Simulation summary

[PBEsol, with the gap widened to HSE06's] AlSbO3 (R3m): electronic dielectric constant with a scissor shift to the HSE06 band gap = 4.4, static relative permittivity εr with the bandgap opened to match HSE06 = 15.1
[PBEsol, with the gap widened to HSE06's] rock-salt BaO (Fm-3m): electronic dielectric constant with a scissor shift to the HSE06 band gap = 3.7, static relative permittivity εr with the bandgap opened to match HSE06 = 161.0
[PBEsol, with the gap widened to HSE06's] BeSiSb2 (I-42d): electronic dielectric constant with a scissor shift to the HSE06 band gap = 12.1, static relative permittivity εr with the bandgap opened to match HSE06 = 12.5
[PBEsol, with the gap widened to HSE06's] RhSbS (P213): electronic dielectric constant with a scissor shift to the HSE06 band gap = 17.0, static relative permittivity εr with the bandgap opened to match HSE06 = 23.1
[PBEsol, with the gap widened to HSE06's] MgIn2S4 (Imma), carriers: holes: electronic dielectric constant with a scissor shift to the HSE06 band gap = 6.2, static relative permittivity εr with the bandgap opened to match HSE06 = 13.0
[PBEsol, with the gap widened to HSE06's] wolframite-type magnesium tungsten oxide, carriers: holes: electronic dielectric constant with a scissor shift to the HSE06 band gap = 3.9, static relative permittivity εr with the bandgap opened to match HSE06 = 13.4
[PBEsol, with the gap widened to HSE06's] Ba3AlAs3 (Cmce): electronic dielectric constant with a scissor shift to the HSE06 band gap = 8.5, static relative permittivity εr with the bandgap opened to match HSE06 = 22.2
[PBEsol, with the gap widened to HSE06's] MgCdZn2S4 (I-4), carriers: electrons: electronic dielectric constant with a scissor shift to the HSE06 band gap = 4.8, static relative permittivity εr with the bandgap opened to match HSE06 = 8.0
[PBEsol, with the gap widened to HSE06's] AlSb (F-43m): electronic dielectric constant with a scissor shift to the HSE06 band gap = 10.5, static relative permittivity εr with the bandgap opened to match HSE06 = 11.8
[PBEsol, with the gap widened to HSE06's] chalcopyrite BeSiAs2: electronic dielectric constant with a scissor shift to the HSE06 band gap = 9.5, static relative permittivity εr with the bandgap opened to match HSE06 = 10.5
[PBEsol, with the gap widened to HSE06's] BaZrN2 (P4/nmm): electronic dielectric constant with a scissor shift to the HSE06 band gap = 6.6, static relative permittivity εr with the bandgap opened to match HSE06 = 34.1
[PBEsol, with the gap widened to HSE06's] 4H-zinc sulphide: electronic dielectric constant with a scissor shift to the HSE06 band gap = 5.2, static relative permittivity εr with the bandgap opened to match HSE06 = 8.4